Simulation summary

Yb2Ta7C8 in P-3m1 | r²SCAN | volume: 13 Å³ per atom
LuNi4In in F-43m | r²SCAN | bulk modulus: 157 GPa
(101) Mg2TlSn2As5 surface in P1 | r2SCAN+rVV10 (remark: may be polar) | surface energy: 0.8 J/m²
Ti3Cu2ZnGa6 in P4/mmm | r2SCAN+rVV10 | volume: 14 Å³ per atom
(201) α-SrTa2O6 surface, against: InP | HSE06, as a correction to r2SCAN | ionisation energy by HSE06: 7.21 eV | electron affinity by HSE06: 2.35 eV
Zr6ON2 in Pnnm | r²SCAN | net magnetic moment: 0.0 μB per atom
orthorhombic perovskite SrHfO3 in Pnma | G0W0 from r2SCAN, before the exciton | calculated band gap by G0W0, before the exciton: 6.55 eV
Tb2MnSe4 in Pnma | r²SCAN | shear modulus: 23 GPa | Young's modulus: 60 GPa
CsCu5AuP2 in P4/nmm | r²SCAN | surface energy of the lowest termination of the easiest face: 0.28 J/m² | work function of the lowest termination of the easiest face: 1.15 eV
Al8C3N4 in R3m | HSE06 | calculated least direct gap: 1.84 eV
WSeS in P-3m1 | r2SCAN+rVV10 | net magnetic moment: 0.0 μB per atom
NaCa3CoO6 in C2 | r²SCAN | density: 3.35 g/cm³ | energy above competing phases: 238 meV/atom | cohesive energy: 4.75 eV/atom
Cd2InGaGe2N6 in I-42d | DD-r2SCANH with spin-orbit coupling | excess of the least direct gap over the band gap by DD-r2SCANH: 0.00 eV
(110) double perovskite Ba2CaWO6 surface in Fm-3m | r²SCAN | ionization potential: 5.3 eV
SnV2O7 in Pa-3 | r²SCAN | volume: 17 Å³ per atom
MgRh2IrSnGe in Pnma | r²SCAN | net magnetic moment: 0.0 μB per atom